First-principles data

* TiMo2 (I4/mmm): r²SCAN+D4 magnetization M 0.00 μB per atom